DFT results

RhNiCo$_{2}$W$_{2}$ (C2, no. 5) (+1.6% equibiaxial strain in (001)) was studied in hybrid DFT (HSE06), where its calculated band gap equals 0.00 eV.
Within DFT-PBEsol, K3Ag2AuAs2 (C2/m) (+2.4% biaxial strain in the (001) plane, other dimensions held) is found to have a calculated band gap of 1.02 eV.